We ran DFT-LDA on a (100) slab of Pd2PtHf (thickness ≈ 10 Å, indexed as {110} in the underlying tetragonal cell, Ag substituted for the outermost Pd) and found that its density of states within about 0.2 eV of the Fermi energy is 0.513 states/eV per atom.
When the (110) surface of TaIrSi (space group Pnma) (8.1 Å film) is calculated with DFT-LDA, the density of states within about 0.2 eV of the Fermi energy is 0.646 states/eV per atom.
We ran vdW-DF2 on the (001) surface of Pt2Ag5 (space group C2/m) (12.4 Å film) and found that its density of states within about 0.2 eV of the Fermi energy is 0.368 states/eV per atom.
When a (010)-oriented surface of Ni2PtFe4Mn (space group Cm, no. 8) (5.4 Å thick) is calculated with DFT-LDA, the density of states within about 0.2 eV of the Fermi energy is 0.994 states/eV per atom, the spin polarization P close to the Fermi level is -40.92 % and the largest on-site spin moment is 4.111 Bohr magnetons.
When PdPtCo2 (space group P4/mmm, no. 123) is calculated with vdW-DF2, the density of states within about 0.2 eV of the Fermi energy is 1.134 states/eV per atom, the spin polarization P close to the Fermi level is -69.75 % and the largest on-site spin moment is 1.835 Bohr magnetons.
When a (10-10)-oriented surface of CoMnGe (space group P-62m, no. 189) (10.5 Å thick) is calculated with r²SCAN, the density of states within about 0.2 eV of the Fermi energy is 0.285 states/eV per atom, the spin polarization P close to the Fermi level is 33.73 % and the largest on-site spin moment is 3.979 Bohr magnetons.
When a (100)-oriented surface of Pd2HoSi2 (space group I4/mmm, no. 139) (4.1 Å thick) is calculated with r²SCAN (remark: doubtful: the cell isn't fully relaxed), the density of states within about 0.2 eV of the Fermi energy is 1.131 states/eV per atom, the spin polarization P close to the Fermi level is -39.64 % and the largest on-site spin moment is 3.534 Bohr magnetons.
We ran r²SCAN on the (010) surface of MgPd6Ag5 (space group Cmmm) (12.0 Å film) (remark: doubtful) and found that its density of states within about 0.2 eV of the Fermi energy is 0.354 states/eV per atom.
We ran mBEEF on a (10-10) slab of AlYMg (thickness of about 9 Å, with substitution of the outermost Y by Sc) and found that its density of states within about 0.2 eV of the Fermi energy is 1.024 states/eV per atom.
We ran GGA-PBEsol on SnLa3Sb2 (space group Immm, no. 71) and found that its density of states within about 0.2 eV of the Fermi energy is 0.560 states/eV per atom, its G_Hill is 22.87 GPa, its E_VRH is 60.19 GPa, its Poisson's ratio (Voigt–Reuss–Hill average) is 0.316, its vL (polycrystal) is 3.639 km s⁻¹ and its shear sound speed (polycrystalline) is 1.887 km s⁻¹.
When a (10-10)-oriented surface of In3AgAu2Ca3 (space group P-62m, no. 189) (6.8 Å thick) is calculated with r²SCAN (remark: doubtful), the density of states within about 0.2 eV of the Fermi energy is 0.491 states/eV per atom.
When a (110)-oriented surface of PdLiH (space group P4/mmm, no. 123) (9.7 Å thick) is calculated with r²SCAN, the density of states within about 0.2 eV of the Fermi energy is 0.181 states/eV per atom.
When the (100) surface of Ti2Co2In (space group P4/mbm) (10.5 Å film) is calculated with r2SCAN+rVV10, the density of states within about 0.2 eV of the Fermi energy is 0.730 states/eV per atom.
We ran N12 on a (110) slab of AlRh2Ta (thickness of about 10 Å, with substitution of the outermost Al by Ga) and found that its density of states within about 0.2 eV of the Fermi energy is 0.701 states/eV per atom.
When a (010)-oriented surface of titanium monosilicide (space group Cmcm, no. 63) (14.0 Å thick) is calculated with HSE12s, the density of states within about 0.2 eV of the Fermi energy is 0.582 states/eV per atom.
We ran HSE on a (001)-oriented surface of PtScMg (space group Pnma, no. 62) (16.5 Å thick) and found that its density of states within about 0.2 eV of the Fermi energy is 0.475 states/eV per atom.
When a (10-10) film of Fe6Co5Ni (about 10 Å thick ({211} on the underlying cubic axes), with Mo for the outermost Fe) is calculated with GGA-PBEsol (remark: doubtful: the cells may differ in a second way, such as a distortion that only some of them made, so their differences needn't come from the stated change), the density of states within about 0.2 eV of the Fermi energy is 0.967 states/eV per atom and the spin polarization P close to the Fermi level is -35.16 %.
When a (001)-oriented surface of Rh3Ti2 (space group I4/mmm, no. 139) (7.5 Å thick) is calculated with GGA-PBEsol, the density of states within about 0.2 eV of the Fermi energy is 0.977 states/eV per atom.
When a (100)-oriented surface of Co3W (space group I4/mmm, no. 139) (7.1 Å thick) is calculated with r²SCAN (remark: doubtful), the density of states within about 0.2 eV of the Fermi energy is 0.664 states/eV per atom, the spin polarization P close to the Fermi level is -30.55 % and the largest on-site spin moment is 1.939 Bohr magnetons.
We ran HSE on a (100)-oriented surface of BiPd7Te2 (space group I4/mmm, no. 139) (6.5 Å thick) (remark: doubtful) and found that its density of states within about 0.2 eV of the Fermi energy is 0.427 states/eV per atom.
When a (110)-oriented surface of SnPdAuAg (space group F-43m, no. 216) (4.6 Å thick) is calculated with r2SCAN+rVV10 (remark: doubtful), the density of states within about 0.2 eV of the Fermi energy is 0.442 states/eV per atom.
We ran GGA-PBEsol on a (100)-oriented surface of Ni2ZrSi2 (space group I4/mmm, no. 139) (11.2 Å thick) and found that its density of states within about 0.2 eV of the Fermi energy is 0.757 states/eV per atom.
When a (110) slab of Ir4Mg (slab thickness ca. 13 Å, Miller indices {210} in the underlying cubic lattice, Cu substitution at the outermost Ir positions) is calculated with HSE, the density of states within about 0.2 eV of the Fermi energy is 0.516 states/eV per atom.
When the (110) surface of RuCoGaGe (space group F-43m) (10.4 Å film) is calculated with HSEsol, the density of states within about 0.2 eV of the Fermi energy is 0.327 states/eV per atom.
When a (110)-oriented surface of RhMnZr2 (space group P4/mmm, no. 123) (9.0 Å thick) is calculated with r²SCAN (remark: doubtful), the density of states within about 0.2 eV of the Fermi energy is 0.733 states/eV per atom.
When the (100) surface of NiZrGeAs (space group P4/nmm) (3.7 Å film) is calculated with GAM (remark: doubtful), the density of states within about 0.2 eV of the Fermi energy is 0.651 states/eV per atom.
When In3HfSc2 (space group P4/mmm, no. 123) is calculated with r2SCAN+D3(BJ)-ATM, the density of states within about 0.2 eV of the Fermi energy is 0.859 states/eV per atom.
We ran HISS on a (110)-oriented surface of PdPt2Fe3 (space group P4/mmm, no. 123) (7.6 Å thick) and found that its density of states within about 0.2 eV of the Fermi energy is 0.269 states/eV per atom, its spin polarization P close to the Fermi level is -34.22 % and its largest on-site spin moment is 3.568 Bohr magnetons.
When the (10-10) surface of BaSr2Ag6 (space group P6/mmm) (14.2 Å film) is calculated with HSE (remark: doubtful), the density of states within about 0.2 eV of the Fermi energy is 0.297 states/eV per atom.
When a (110)-oriented surface of InAg2Zr (space group P4mm, no. 99) (4.5 Å thick) is calculated with DFT-LDA, the density of states within about 0.2 eV of the Fermi energy is 0.954 states/eV per atom.
When a (001)-oriented surface of Ga5Zn2Ag4 (space group C2/m, no. 12) (6.3 Å thick) is calculated with BEEF-vdW (remark: doubtful), the density of states within about 0.2 eV of the Fermi energy is 0.387 states/eV per atom.
We ran r²SCAN on the (110) surface of V5Sb4 (space group I4/m) (6.9 Å film) and found that its density of states within about 0.2 eV of the Fermi energy is 0.602 states/eV per atom.